{"formula": "(221) Cr3Si-type Nb3Sb surface", "xc": "DFT (r2SCAN)", "surface energy [J/m²]": 2.15}
{"formula": "K2GeTe4", "sg": "P21/c", "case": "(100) surface", "xc": "DFT (r2SCAN)", "surface energy [J/m²]": 0.07}
{"formula": "(20-3) O7Sc5 surface", "sg": "C2/m", "xc": "DFT (r2SCAN)", "surface energy [J/m²]": 1.13}
{"formula": "(001) MoTa5 surface", "sg": "P4/mmm", "xc": "DFT (r2SCAN)", "surface energy [J/m²]": 2.75}
{"formula": "(001) Nb2O7Sn2 surface", "sg": "C2/m", "xc": "DFT (r2SCAN)", "surface energy [J/m²]": 0.21}
{"formula": "(112) AlO3Sc perovskite surface", "sg": "Pnma", "xc": "DFT (r2SCAN)", "surface energy [J/m²]": 1.67}
{"formula": "NbW4", "sg": "C2/m", "case": "(510) surface", "xc": "DFT (r2SCAN)", "surface energy [J/m²]": 3.29}
{"formula": "(311) In4S8Sb surface", "sg": "F-43m", "xc": "r²SCAN+rVV10", "surface energy [J/m²]": 0.37}
{"formula": "(20-1) Al2As4Ca3 surface", "sg": "C2/c", "xc": "r²SCAN+rVV10", "remark": "may be polar", "surface energy [J/m²]": 0.89}
{"formula": "(010) AlFeHf surface", "sg": "Cmcm", "xc": "DFT (r2SCAN)", "surface energy [J/m²]": 2.11}
{"formula": "(310) Mn4Si2Tb surface", "sg": "P4_2/mnm", "xc": "DFT (r2SCAN)", "surface energy [J/m²]": 1.78}
{"formula": "(011) NbO7Sb3 surface", "sg": "P-1", "xc": "r²SCAN+rVV10", "surface energy [J/m²]": 0.55}
{"formula": "(110) Al4CdO7 surface", "sg": "C2/c", "xc": "DFT (r2SCAN)", "surface energy [J/m²]": 1.57}
{"formula": "LiRu2Si", "sg": "Fm-3m", "case": "(111) surface", "xc": "DFT (r2SCAN)", "surface energy [J/m²]": 2.09}
{"formula": "BaPd2Sb2", "sg": "P4/nmm", "case": "(112) surface", "xc": "DFT (r2SCAN)", "surface energy [J/m²]": 0.63}
{"formula": "RbHfSe2", "sg": "P-3m1", "case": "(0001) surface", "xc": "r²SCAN+rVV10", "surface energy [J/m²]": 0.44}
{"formula": "(100) HISSr surface", "sg": "Pnma", "xc": "r²SCAN+rVV10", "remark": "perhaps lowered by a distortion", "surface energy [J/m²]": 0.36}
{"formula": "(211) antiperovskite CLa3Pb surface", "xc": "DFT (r2SCAN)", "surface energy [J/m²]": 0.91}
{"formula": "Nb5W3", "sg": "R-3m", "case": "(10-11) surface", "xc": "DFT (r2SCAN)", "surface energy [J/m²]": 3.04}
{"formula": "(100) MgAgAs-type HfNiSn surface", "case": "spin-restricted", "xc": "DFT (r2SCAN)", "surface energy [J/m²]": 2.08}
{"formula": "Hf2TiO6", "sg": "Pbcn", "case": "(210) surface", "xc": "DFT (r2SCAN)", "surface energy [J/m²]": 1.44}
{"formula": "Ag4HgGe2S7", "sg": "Cc", "case": "(11-1) surface", "xc": "DFT (r2SCAN)", "surface energy [J/m²]": 0.27}
{"formula": "(112) Ge2S6Si surface", "sg": "Ibam", "xc": "DFT (r2SCAN)", "remark": "perhaps lowered by a distortion", "surface energy [J/m²]": 0.39}
{"formula": "Ca2Rh12Sb7", "sg": "P-6", "case": "(11-20) surface", "xc": "DFT (r2SCAN)", "surface energy [J/m²]": 1.40}
{"formula": "(012) As16S17 surface", "sg": "P1", "xc": "r²SCAN+rVV10", "surface energy [J/m²]": 0.12}
{"formula": "(110) cubic Rb2S surface", "xc": "DFT (r2SCAN)", "surface energy [J/m²]": 0.24}
{"formula": "(213) Au3Pd surface", "sg": "I4/mmm", "xc": "r²SCAN+rVV10", "surface energy [J/m²]": 1.56}
{"formula": "(112) S5Sn4 surface", "sg": "I4/m", "xc": "r²SCAN+rVV10", "surface energy [J/m²]": 0.34}
{"formula": "(110) Er2Ni2Sn surface", "sg": "P4/mbm", "case": "spin-restricted", "xc": "DFT (r2SCAN)", "surface energy [J/m²]": 1.42}
{"formula": "(01-12) In4O9Sc2 surface", "sg": "P-3c1", "xc": "DFT (r2SCAN)", "surface energy [J/m²]": 1.31}
{"formula": "YGe2", "sg": "Cmmm", "case": "(010) surface", "xc": "DFT (PBEsol)", "surface energy [J/m²]": 0.78}
{"formula": "(10-10) AlGd3S7Zn surface", "sg": "P6_3", "xc": "DFT (r2SCAN)", "surface energy [J/m²]": 0.56}